Computed values

According to r2SCAN meta-GGA, hafnium nitride (Hf6N) (P-31c) has a bulk modulus of 133 GPa.
At the r2SCAN meta-GGA level, RbGaSi3O8 (P-1) shows a bulk modulus of 56 GPa.
According to r2SCAN+rVV10, La7BiSb2N2 (I4/mmm) has a bulk modulus of 68 GPa.
According to r2SCAN+rVV10, silver copper tin selenide (Ag2CuSnSe4) (I-4) has a bulk modulus of 60 GPa.